Simulation summary

[r2SCAN, of the electrons alone, at long wavelengths] cadmium selenocyanate [#14]: refr. index = 1.963, birefringence = 0.377
[r2SCAN+rVV10] NaBaGe3Te [#63]: net magnetic moment μ = 0.00 Bohr magnetons per atom